Simulation summary

## gas-phase ion-pair formation e⁻ + BMe2Ph → BMePh⁺ + CH3⁻ + e⁻
PBE0-D3(BJ)//ωB97X-D3(BJ) results
remark: not checked against measurements
thermochemical threshold energy at 0 K: 10.13 eV

## zincblende Al0.75Sc0.25N with 2.08% of the cations replaced by Be and 2.08% of the anions by O, unstressed, disorder represented by a single Al35Sc12BeN47O quasirandom cell
r2SCAN+rVV10 results
effective coordination number of Al: 4.0
mean bond length of Al: 1.904 Å
effective coordination number of Sc: 4.0
mean bond length of Sc: 2.064 Å
effective coordination number of Be: 3.0
mean bond length of Be: 1.719 Å

## O vacancy near the interface of orthorhombic Hf0.5Zr0.5O2(100) on amorphous Al2O3, 3.3 Å into the orthorhombic Hf0.5Zr0.5O2 from interface 1, at a site bonded to 1 Hf + 2 Zr, Fermi level at the VBM of orthorhombic Hf0.5Zr0.5O2, against O2 molecules
DFT (r2SCAN) results
remark: one site in one model; not checked against measurements
formation energy (charge +2): 0.11 eV
formation energy (charge +1): 3.10 eV
formation energy (charge 0): 6.60 eV
formation energy (charge -1): 11.00 eV
formation energy (charge -2): 15.39 eV

## AlH(CH3)2 + PH3 → AlH(CH3)(PH2) + CH4 TS (protolysis, gas phase), reaction path with 2S+1 = 1
ωB97X-D3(BJ) results
magnitude of the imaginary frequency: 1304 cm-1
Al-H distance (additional bond between the two reactants): 1.71 Å
Al-H Mayer bond order (additional bond between the two reactants): 0.24
total Hirshfeld charge on the first reactant's atoms: -0.01 e